Simulation summary

At the r2SCAN ΔSCF on r2SCAN+rVV10 geometries level, a surface Ti atom (bonded to 8 Si, and to F of the adsorbate; 0.1 Å above the adsorbate-free surface's top heavy atom; one of 2 alike) beside intact adsorbed BF3 on pristine (001) facet of C54-type TiSi2 (adsorbed at a surface density of 0.64 × 10¹⁴ per cm²) (remark: its lab check passed, but had no case like this; the thin slab distorts; the surface is metastable, as it has a lower form) shows a ΔBE(Ti 2p3/2) vs. the substrate peak of 0.78 eV, an initial-state component of the Ti 2p3/2 binding energy shift with respect to the substrate line of 1.17 eV and a final-state term of ΔEB(Ti 2p3/2) relative to the substrate peak of -0.39 eV.
According to PBEsol ΔSCF on r2SCAN+rVV10 geometries, a surface Ti atom (bonded to 5 N, and to Cl of the adsorbate; level with the adsorbate-free surface's top heavy atom; one of 2 alike) beside intact adsorbed MoO2Cl2 on clean (100)-oriented TiN surface (adsorbed at a surface density of 0.86 × 10¹⁴ per cm²) (remark: its lab check passed, but had no case like this) has a ΔBE(Ti 2p3/2) vs. the substrate peak of 0.27 eV.